First-principles data

r2SCAN+rVV10 + harmonic transition-state theory on rescaled r2SCAN geometries and vibrations gives P(i) migration in cobalt disilicide (CoSi2) (Fm-3m) (ground state P on a Co site with the Co atom pushed out, 1 bar P2, dilute limit, no compound formation) (remark: not checked against measurements; reaching this path from the most stable site may cost more) a log10 permeability in atoms/(m·s) at 100 °C of -20.9, a log10 permeability in atoms/(m·s) at 400 °C of -3.6 and a log10 permeability in atoms/(m·s) at 800 °C of 4.5.
r2SCAN+rVV10 + harmonic transition-state theory on rescaled r2SCAN geometries and vibrations predicts that Cl(i) migration in tantalum diboride (TaB2) (P6/mmm) (highest-D direction, near-isotropic, exposed to HCl and H2 each at 1 bar, Henrian behavior and no compound precipitation assumed) (remark: not checked against measurements; the real crystal is probably full of vacancies, unlike this ideal one; the small cell strains the interstitial, raising its energy; the small cell strains the saddle, raising its energy) has a log10 permeability in atoms/(m·s) at 100 °C of -158.2, a log10 permeability in atoms/(m·s) at 400 °C of -80.3 and a log10 permeability in atoms/(m·s) at 800 °C of -44.1.
r2SCAN+rVV10 + harmonic transition-state theory on rescaled r2SCAN geometries and vibrations predicts that Br(i) migration in dinickel silicide (Ni2Si) (Pnma) (kick-out configuration with Br in place of Si at the energy minimum, transport along the fastest axis [001], HBr/H2 atmosphere with 1 bar of each gas, hypothetical dilute solution with no compound forming) (remark: not checked against measurements; the whole cell distorts with the interstitial, so it may depend much on the cell's size; the small cell strains the interstitial, raising its energy; the small cell strains the saddle, raising its energy; the whole cell distorts at a saddle, so it may depend much on the cell's size; one saddle of the network is mostly a move of host atoms, with an assumed prefactor; an unconverged hop may be higher; a lower path may have been missed) has a log10 permeability in atoms/(m·s) at 100 °C of -104.4, a log10 permeability in atoms/(m·s) at 400 °C of -50.4 and a log10 permeability in atoms/(m·s) at 800 °C of -25.2.
r2SCAN + harmonic transition-state theory predicts that O(i) migration in nickel monosilicide (NiSi) (Pnma) (fastest direction: [010], at 1 bar H2O and 1 bar H2, dilute limit, compound formation neglected) (remark: not checked against measurements) has a log10 permeability in atoms/(m·s) at 100 °C of -18.0, a log10 permeability in atoms/(m·s) at 400 °C of -1.0 and a log10 permeability in atoms/(m·s) at 800 °C of 7.0.
RPBE + harmonic transition-state theory on rescaled r2SCAN geometries and vibrations gives S(i) migration in dititanium nitride (Ti2N) (P42/mnm) (in its stable configuration S displaces N and occupies its site, along [001], where diffusion is fastest, S2 pressure of 1 bar, dilute limit assumed, compound formation neglected) (remark: not checked against measurements; the lowest interstitial has a host atom off its site, which may take a high barrier to reach; in the undisturbed crystal it would dissolve less, bind to vacancies more strongly and perhaps move faster; one saddle of the network is mostly a move of host atoms, with an assumed prefactor; reaching this path from the most stable site may cost more) a log10 permeability in atoms/(m·s) at 400 °C of 13.9 and a log10 permeability in atoms/(m·s) at 800 °C of 15.0.
PBEsol + harmonic transition-state theory on rescaled r2SCAN geometries and vibrations gives S(i) migration in pentatitanium trisilicide (Ti5Si3) (P63/mcm) (fastest direction: [001], at 1 bar H2S and 1 bar H2, dilute limit, compound formation neglected) (remark: not checked against measurements; a lower path may have been missed; beyond the dilute limit, so only a formal value) a log10 permeability in atoms/(m·s) at 100 °C of 16.1, a log10 permeability in atoms/(m·s) at 400 °C of 17.4 and a log10 permeability in atoms/(m·s) at 800 °C of 18.0.
r2SCAN+rVV10 + harmonic transition-state theory on rescaled r2SCAN geometries and vibrations predicts that P(i) migration in Mo3Al (Pm-3n) (exposed to PH3 and H2 at 1 bar each, extrapolated from infinite dilution, ignoring compound formation) (remark: not checked against measurements) has a log10 permeability in atoms/(m·s) at 100 °C of -36.4, a log10 permeability in atoms/(m·s) at 400 °C of -9.9 and a log10 permeability in atoms/(m·s) at 800 °C of 2.5.
RPBE + harmonic transition-state theory on rescaled r2SCAN geometries and vibrations predicts that F(i) migration in hafnium diboride (HfB2) (P6/mmm) (along the fastest axis, which lies in the (001) plane, F2 pressure of 1 bar, dilute-solution approximation, ignoring compound phases) (remark: not checked against measurements) has a log10 permeability in atoms/(m·s) at 100 °C of -48.7, a log10 permeability in atoms/(m·s) at 400 °C of -18.9 and a log10 permeability in atoms/(m·s) at 800 °C of -5.1.
PBEsol + harmonic transition-state theory on rescaled r2SCAN geometries and vibrations gives O(i) migration in molybdenum disilicide (MoSi2) (I4/mmm) (fastest diffusion direction, in the (001) plane, p(H2O) = p(H2) = 1 bar, assuming a dilute solution and no compound formation) (remark: not checked against measurements) a log10 permeability in atoms/(m·s) at 100 °C of -37.4, a log10 permeability in atoms/(m·s) at 400 °C of -11.5 and a log10 permeability in atoms/(m·s) at 800 °C of 0.7.
PBEsol + harmonic transition-state theory on rescaled r2SCAN geometries and vibrations gives S(i) migration in purple plague (AuAl2) (Fm-3m) (lowest-energy state has S occupying an Au site with that Au displaced, partial pressures of H2S and H2 both 1 bar, assuming dilute solution and no compound) (remark: not checked against measurements; the lowest interstitial has a host atom off its site, which may take a high barrier to reach; in the undisturbed crystal it would dissolve less, bind to vacancies more strongly and perhaps move faster) a log10 permeability in atoms/(m·s) at 100 °C of -12.5, a log10 permeability in atoms/(m·s) at 400 °C of 2.5 and a log10 permeability in atoms/(m·s) at 800 °C of 9.6.
PBEsol + harmonic transition-state theory on rescaled r2SCAN geometries and vibrations predicts that N migration by the interstitial mechanism in W2C (P-31m) (at rest N takes a site of C and pushes that atom out, in the fastest direction, within the (001) plane, under 1 bar each of NH3 and H2, as if the solution stayed dilute and no compound formed) (remark: not checked against measurements; the lowest interstitial has a host atom off its site, which may take a high barrier to reach; in the undisturbed crystal it would dissolve less, bind to vacancies more strongly and perhaps move faster; one saddle of the network is mostly a move of host atoms, with an assumed prefactor; reaching this path from the most stable site may cost more) has a log10 permeability in atoms/(m·s) at 100 °C of -14.5, a log10 permeability in atoms/(m·s) at 400 °C of 2.2 and a log10 permeability in atoms/(m·s) at 800 °C of 10.2.
PBEsol + harmonic transition-state theory on rescaled r2SCAN geometries and vibrations predicts that C(i) migration in hafnium nitride (HfN) (Fm-3m) (lowest-energy state has C occupying a N site with that N displaced, partial pressures of CH4 and H2 both 1 bar, assuming dilute solution and no compound) (remark: not checked against measurements; reaching this path from the most stable site may cost more) has a log10 permeability in atoms/(m·s) at 100 °C of -75.7, a log10 permeability in atoms/(m·s) at 400 °C of -29.5 and a log10 permeability in atoms/(m·s) at 800 °C of -7.9.
PBEsol + harmonic transition-state theory on rescaled r2SCAN geometries and vibrations predicts that Cl(i) migration in vanadium nitride (VN) (P-6m2) (in its stable configuration Cl displaces N and occupies its site, along [001], where diffusion is fastest, Cl2 pressure of 1 bar, dilute limit assumed, compound formation neglected) (remark: not checked against measurements; the lowest interstitial has a host atom off its site, which may take a high barrier to reach; in the undisturbed crystal it would dissolve less, bind to vacancies much more strongly and perhaps move faster; the small cell strains the interstitial, raising its energy; the small cell strains the saddle, raising its energy; one saddle of the network is mostly a move of host atoms, with an assumed prefactor; a lower path may have been missed) has a log10 permeability in atoms/(m·s) at 100 °C of -162.3, a log10 permeability in atoms/(m·s) at 400 °C of -82.0 and a log10 permeability in atoms/(m·s) at 800 °C of -44.7.
r2SCAN + harmonic transition-state theory gives P(i) migration in iridium monosilicide (IrSi) (Pnma) (kick-out configuration with P in place of Si at the energy minimum, transport along the fastest axis [010], PH3/H2 atmosphere with 1 bar of each gas, hypothetical dilute solution with no compound forming) (remark: not checked against measurements; the lowest interstitial has a host atom off its site, which may take a high barrier to reach; in the undisturbed crystal it would dissolve less, bind to vacancies more strongly and perhaps move faster; one saddle of the network is mostly a move of host atoms, with an assumed prefactor; one hop wasn't confirmed by a DFT saddle, so a barrier may be higher) a log10 permeability in atoms/(m·s) at 100 °C of -21.0, a log10 permeability in atoms/(m·s) at 400 °C of -1.5 and a log10 permeability in atoms/(m·s) at 800 °C of 7.6.
r2SCAN + harmonic transition-state theory gives N migration by the interstitial mechanism in TaSi2 (P6222) (in the fastest direction, within the (001) plane, under 1 bar of N2, as if the solution stayed dilute and no compound formed) (remark: not checked against measurements; a lower path may have been missed) a log10 permeability in atoms/(m·s) at 100 °C of -19.5, a log10 permeability in atoms/(m·s) at 400 °C of -2.9 and a log10 permeability in atoms/(m·s) at 800 °C of 4.8.
r2SCAN + harmonic transition-state theory predicts that Ar migration by the interstitial mechanism in TiSi2 (Fddd) (at rest Ar takes a site of Si and pushes that atom out, with a the shortest axis and c the longest, in the fastest direction, along [001], under 1 bar of Ar, as if the solution stayed dilute and no compound formed) (remark: not checked against measurements; the small cell strains the interstitial, raising its energy; the small cell strains the saddle, raising its energy; one saddle of the network is mostly a move of host atoms, with an assumed prefactor; an unconverged hop may be higher; a lower path may have been missed) has a log10 permeability in atoms/(m·s) at 100 °C of -113.3, a log10 permeability in atoms/(m·s) at 400 °C of -56.2 and a log10 permeability in atoms/(m·s) at 800 °C of -29.8.